Computed values

Q: What does r²SCAN give for the (110) surface of IrIn₃ (Pnma, orthorhombic) (d_slab = 11.1 Å)?
A: The density of states within about 0.2 eV of the Fermi level is 0.380 states/eV per atom.

Q: What does HSE06 give for Ba₆PN₂ (C2/m, monoclinic)?
A: The density of states within about 0.2 eV of the Fermi level is 0.372 states/eV per atom.